DFT results

Compound & Space group & Method & Sommerfeld coefficient γ [mJ/(mol K²)] \\
\hline
lithium boride (Li7B2) & P-3m1 & PBEsol with the coupling to phonons & 11.14 \\
Zr6ReBi2 intermetallic & P-62m & PBEsol with the coupling to phonons & 85.78 \\
L12 ZrRh3 & - & PBEsol with the coupling to phonons & 11.64 \\
RuCu2Be3 intermetallic & P-3m1 & PBEsol with the coupling to phonons & 8.64 \\
LaCoSiH & P4/nmm & PBEsol with the coupling to phonons & 7.35 \\
thorium antimonide (ThSb2) & P4/nmm & PBEsol with the coupling to phonons & 3.32 \\
calcium copper silicide (CaCu2Si2) & I4/mmm & PBEsol with the coupling to phonons & 4.40 \\
Nb5W & P-3m1 & PBEsol with the coupling to phonons & 30.65 \\
RaRu2Sb2 & I4/mmm & PBEsol with the coupling to phonons & 4.64 \\
AcAuHg intermetallic & P-6m2 & PBEsol with the coupling to phonons & 5.55 \\
barium copper silicide (BaCuSi) & P6_3/mmc & PBEsol with the coupling to phonons & 7.70 \\
lanthanum platinum silicide (LaPtSi) & I4_1md & PBEsol with the coupling to phonons & 8.56 \\